Computed values

compound & symmetry & functional & modulus of rigidity (G) [GPa] & E-modulus [GPa] \\
\hline
Sc2V3O8 & C2/m & DFT (r2SCAN) & 64 & 168 \\
cerium hafnium oxide CeHf$_{7}$O$_{16}$ & P1 & DFT (r2SCAN) & 105 & 270 \\
scandium copper antimonide Sc$_{5}$Cu$_{2}$Sb & I4/mcm & DFT-PBEsol & 30 & 79 \\
Dy-Ni-Ga compound Dy$_{4}$NiGa$_{12}$ & Im$\bar{3}$m & DFT (r2SCAN) & 60 & 146 \\
La-Co-Ga compound La$_{4}$CoGa & C2/c & r2SCAN+rVV10 & 16 & 39 \\
Sc3Cu4Si4 & Immm & DFT (r2SCAN) & 90 & 218 \\
FeAsSe & P21/c & DFT (r2SCAN) & 112 & 263 \\
sodium lithium titanium fluoride NaLiTiF$_{6}$ & P$\bar{3}$1c & DFT (r2SCAN) & 21.1 & 53.5 \\
Ti3Zn2In2 & Cmmm & DFT (r2SCAN) & 67 & 166 \\
titanium osmium silicide Ti$_{15}$OsSi$_{16}$ & Cm & DFT (r2SCAN) & 95 & 238 \\
cesium gold tin selenide CsAuSnSe$_{3}$ & C2/m & r2SCAN+rVV10 & 7 & 18 \\
Ba-Os-Ga compound BaOsGa$_{3}$ & Pm$\bar{3}$m & DFT-PBEsol & 49 & 124 \\
Ag$_{16}$Cu$_{8}$IrO$_{4}$(PO$_{4}$)$_{7}$ & P1 & DFT (r2SCAN) & 19 & 51 \\
CuGa3(NO2)4(NO3)16 & C2 & r2SCAN+rVV10 & 9 & 23 \\
pyrochlore Yb$_{2}$Sn$_{2}$O$_{7}$ & - & DFT (r2SCAN) & 103 & 261 \\
Ca$_{12}$Fe$_{3}$InAl$_{4}$Zr$_{8}$Si$_{4}$O$_{48}$ & C2 & r2SCAN+U & 68 & 174 \\
Mg-Hg compound Mg$_{2}$Hg & Pnma & DFT (r2SCAN) & 21 & 54 \\
Ag$_{2}$CdSiTe$_{2}$Se$_{2}$ & C2 & DFT (r2SCAN) & 14 & 39 \\
tantalum iridium silicide TaIrSi & Pnma & DFT (r2SCAN) & 140 & 359 \\
hafnium zirconium carbide Hf$_{3}$ZrC$_{2}$ & R$\bar{3}$m & r2SCAN+rVV10 & 70 & 181 \\
Zn$_{3}$Se$_{2}$S & Cc & r2SCAN+rVV10 & 32 & 83 \\
LiSr$_{15}$Cu$_{8}$Ir$_{8}$O$_{48}$ & P1 & r2SCAN+U & 53 & 139 \\
Zr$_{3}$AlC$_{2}$ MAX phase & - & DFT-PBEsol & 110 & 267 \\
indium aluminum antimonide InAl$_{2}$Sb$_{3}$ & Cc & DFT (r2SCAN) & 29 & 73 \\